| Formula | Symmetry | System | Method | Remark | Formation energy per atom [eV per atom] |
|---|---|---|---|---|---|
| Ba2Mg5Ag5 | Pmmm, no. 47 | - | PBEsol | - | -0.21 |
| ordered TiIn0.8Ga0.2 | P4/mmm, no. 123 | - | TM | doubtful: it includes the strain energy of another functional's geometry | -0.33 |
| HfSe5 | Cmcm, no. 63 | - | HSE06+D3(BJ) | doubtful: it includes the strain energy of another functional's geometry | -0.75 |
| MAX-phase Zr2GaC | - | - | PBEsol | - | -0.81 |
| Y6Al2N | Fm-3m | - | r²SCAN | - | -0.65 |
| SnSeO5 | C2/c, no. 15 | - | PBEsol+D3(BJ) | doubtful: it includes the strain energy of another functional's geometry | -1.02 |
| In3GaAl4As8 | Pm | - | r²SCAN | - | -0.49 |
| scandium(III) selenide (Sc2Se3) | Pnma, no. 62 | - | r²SCAN | - | -1.84 |
| TaTiWMo5 | P42/mmc, no. 131 | - | rev-vdW-DF2 | doubtful: it includes the strain energy of another functional's geometry | -0.13 |
| Mo5Ag | C2/m, no. 12 | - | LDA | doubtful: it includes the strain energy of another functional's geometry | 0.30 |
| Pt5Au | P4/mmm | - | HSE06 | doubtful: it includes the strain energy of another functional's geometry | 0.01 |
| AgP2F12 | P-1, no. 2 | 2D form, 1 layer | vdW-DF3-opt2 | doubtful: it includes the strain energy of another functional's geometry | -2.26 |
| Be4CdTe5 | I-4m2, no. 119 | - | PBEsol | - | -0.33 |
| LaPt3Au | Imm2 | - | PET-MAD-S 1.6 (machine-learned potential) | - | -0.62 |
| Mg4NbSbAs6 | Cm | - | r²SCAN | - | -0.39 |
| TiGeTe6 | C2/m, no. 12 | - | rVV10 | - | -0.25 |
| AgTeCl3F3 | Fmm2, no. 42 | - | r²SCAN | - | -1.23 |
| PtAu | P4/nmm, no. 129 | - | r²SCAN | - | 0.03 |
| Pd3AuSn | C2/c, no. 15 | - | MACE-MPA-0 (machine-learned potential) | - | -0.37 |
| Sc5In3C4S4 | Cm, no. 8 | - | PBEsol | - | -0.71 |
| Nb3W6TaMo2 | Immm, no. 71 | - | HSE06 | - | -0.08 |
| Hf3V3Ag4 | Amm2, no. 38 | - | MACE-MPA-0 (machine-learned potential) | - | 0.04 |
| Sc4IrCo2 | R-3m, no. 166 | - | r²SCAN | - | -0.42 |
| Pt5Sn | Cmmm, no. 65 | - | PET-OMAD-S (machine-learned potential) | - | -0.24 |